First-principles data

compound	system	functional	remark	reaction energy of the ligand's uptake [eV]
(-111) crystal plane of beta-phase ZrF4, as a surface	reaction Zr(C2H5)2* + F* + C2H6(g) → Zr(C2H5)3* + HF(g) at a top Zr atom (originally bonded to 6 F), 1.80 nm² surface cell	RPBE//r2SCAN+rVV10	not checked against measurements	2.58
CuCl2(001) slab	reaction Cu* + dmpe(g) → Cu(dmpe)* (dmpe = 1,2-bis(dimethylphosphino)ethane) at a top Cu atom (originally bonded to 4 Cl), 1.67 nm² surface cell	RPBE//r2SCAN+rVV10	not checked against measurements; a lower magnetic state may exist; a state may be metastable; its electronic state is in doubt	-0.51
fluorinated monoclinic ZrO2(-111), with 18.0 F per nm²	reaction Zr(OiPr)2* + F* + iPrOH(g) → Zr(OiPr)3* + HF(g) at a top Zr atom (originally bonded to 6 F; already out on the surface, 6.4 Å from its lattice site), in a rebuilt form of the surface, 1.33 nm² cell	r2SCAN+rVV10	not checked against measurements; includes a rearrangement of the surface; the surface has many rebuilt forms, and lower ones may exist; the surface is metastable, as it has a lower form	0.09
ScF3(100) at its fivefold site	reaction Sc* + F* + iPrOH(g) → Sc(OiPr)* + HF(g) at a top Sc atom (originally bonded to 5 F), 1.62 nm² surface cell	HSE06-D3(BJ)//r2SCAN+rVV10	not checked against measurements; includes a rearrangement of the surface	0.26
CoCl2(10-14) with one added CoCl2 unit	reaction Co* + NH3(g) → Co(NH3)* at the added Co atom (originally bonded to 4 Cl), 1.49 nm² cell	r2SCAN+rVV10	not checked against measurements	-1.73
SrF2(111) slab	reaction SrI* + F* + SiI4(g) → SrI2* + SiFI3(g) at a top Sr atom (originally bonded to 7 F), 1.29 nm² surface cell	ωB97M-V//r2SCAN+rVV10	not checked against measurements; a state may be metastable	-0.67
α-AlF3(01-12) at the hexacoordinated surface site	reaction Al* + pyridine(g) → Al(py)* (py = pyridine) at a top Al atom (originally bonded to 6 F), 1.92 nm² surface cell	RPBE//r2SCAN+rVV10	not checked against measurements; a state may be metastable	-0.84
clean In2O3(111) surface of the bixbyite phase	reaction InCl3(CO)* + CO(g) → InCl3(CO)2* at a top In atom (originally bonded to 5 O), 1.78 nm² surface cell	RPBE//r2SCAN+rVV10	not checked against measurements; a state may be metastable	0.07
bare β-Ga2O3(010)	reaction Ga* + iPrOH(g) → Ga(OiPr)* + H* (on O) at a top Ga atom (originally bonded to 3 O), 1.37 nm² cell	rev-vdW-DF2//r2SCAN+rVV10	not checked against measurements; a state may be metastable; the surface is metastable, as it has a lower form	-2.90
a-HfOF2	reaction HfI2* + F* + SiI4(g) → HfI3* + SiFI3(g) at a top Hf atom (originally bonded to 6 F), 1.39 nm² surface cell	RPBE//r2SCAN+rVV10	not checked against measurements; a state may be metastable; one site of one small amorphous model	-0.16
six-coordinated surface site of GaF3(01-12)	reaction Ga(acac)* + F* + Sn(acac)2(g) → Ga(acac)2* + SnF(acac)(g) at a top Ga atom (originally bonded to 6 F), 2.01 nm² surface cell	RPBE//r2SCAN+rVV10	not checked against measurements; a state may be metastable	0.78
BaF2(111) slab	reaction Ba* + F* + HCl(g) → BaCl* + HF(g) at a top Ba atom (originally bonded to 7 F), 1.48 nm² surface cell	r2SCAN+rVV10	not checked against measurements	-0.29
fluorinated (110) face of rutile-phase SnO2 carrying 9.3 fluorine atoms per square nanometer	reaction Sn(OiPr)* + F* + iPrOH(g) → Sn(OiPr)2* + HF(g) at a top Sn atom (originally bonded to 5 O and 1 F), 1.29 nm² surface cell	RPBE//r2SCAN+rVV10	not checked against measurements; a state may be metastable; sensitive to the slab's thickness	2.08
a-ZrF4	reaction Zr(NMe2)2* + F* + Ga(NMe2)3(g) → Zr(NMe2)3* + GaF(NMe2)2(g) at a top Zr atom (originally bonded to 6 F), 1.39 nm² surface cell	rev-vdW-DF2//r2SCAN+rVV10	not checked against measurements; a state may be metastable; one site of one small amorphous model	0.45
HfF4(100) with one added HfF4 unit	reaction Hf* + F* + Ga(NMe2)3(g) → Hf(NMe2)* + GaF(NMe2)2(g) at the added Hf atom (originally bonded to 6 F), 1.52 nm² cell	rev-vdW-DF2//r2SCAN+rVV10	not checked against measurements	0.07
F-terminated bixbyite Y2O3(111) (3.1 F nm⁻²)	reaction Y* + CO(g) → Y(CO)* at a top Y atom (originally bonded to 3 O and 3 F), 1.94 nm² surface cell	ωB97M-V//r2SCAN+rVV10	not checked against measurements; a state may be metastable	-0.19
MgF2(110) slab	reaction Mg(Me2amd)* + F* + H(Me2amd)(g) → Mg(Me2amd)2* + HF(g) (Me2amd = N,N'-dimethylacetamidinate) at a top Mg atom (originally bonded to 5 F), 1.58 nm² surface cell	RPBE//r2SCAN+rVV10	not checked against measurements; a state may be metastable; crowded by its periodic images	2.98
SnF4(001) slab	reaction SnBr* + F* + SiBr4(g) → SnBr2* + SiFBr3(g) at a top Sn atom (originally bonded to 6 F), 1.65 nm² surface cell	RPBE//r2SCAN+rVV10	not checked against measurements; a state may be metastable	0.18
amorphous SiO2 at a free-OH density of 1.4 nm⁻²	reaction Si(hfac)2* + Hhfac(g) → Si(hfac)3* + H* (on O) at a top Si atom (originally bonded to 4 O), 1.45 nm² surface cell	RPBE//r2SCAN+rVV10	not checked against measurements; a state is an ion pair, not a neutral adsorbed molecule; a state may be metastable; another Si also takes a fifth neighbour, which the equation doesn't show; crowded by its periodic images; one patch of a glass that a learned potential made; the site is in a strained three-membered ring; the surface is metastable, as it has a lower form	0.74
delta-ZnCl2 (100)	reaction Zn(tfac)* + Cl* + Htfac(g) → Zn(tfac)2* + HCl(g) (tfac = trifluoroacetylacetonate) at a top Zn atom (originally bonded to 4 Cl), 1.82 nm² surface cell	HSE06-D3(BJ)//r2SCAN+rVV10	not checked against measurements; a state may be metastable	0.69
CrF3(01-12) at its fivefold site	reaction Cr(CH3)* + F* + CH4(g) → Cr(CH3)2* + HF(g) at a top Cr atom (originally bonded to 5 F), 1.27 nm² surface cell	RPBE//r2SCAN+rVV10	not checked against measurements; a state may be metastable; its electronic state is in doubt	2.80
CdF2(111) slab	reaction CdI* + F* + SiI4(g) → CdI2* + SiFI3(g) at a top Cd atom (originally bonded to 7 F), 1.50 nm² surface cell	rev-vdW-DF2//r2SCAN+rVV10	not checked against measurements; a state may be metastable	-1.53
bare MgO(100)	reaction MgCl2(N2H4)* + N2H4(g) → MgCl2(N2H4)2* at a top Mg atom (originally bonded to 5 O), 1.41 nm² cell	r2SCAN+rVV10	not checked against measurements; a state may be metastable	-1.21
bare amorphous Al2O3	reaction AlCl3* + PMe3(g) → AlCl3(PMe3)* at a top Al atom (originally bonded to 3 O), 1.11 nm² cell	HSE06-D3(BJ)//r2SCAN+rVV10	not checked against measurements; a state may be metastable; one patch of a glass that a learned potential made	-1.02
AlN(0001), with three F for every four top Al atoms	reaction Al* + F* + C2H6(g) → Al(C2H5)* + HF(g) at a top Al atom (originally bonded to 3 N and 3 F), 1.33 nm² cell	ωB97M-V//r2SCAN+rVV10	not checked against measurements; the polar slab has an unscreened field	1.79
CoF2(110) slab	reaction Co* + F* + Hacac(g) → Co(acac)* + HF(g) at a top Co atom (originally bonded to 5 F), 1.25 nm² surface cell	r2SCAN+rVV10	not checked against measurements	-0.66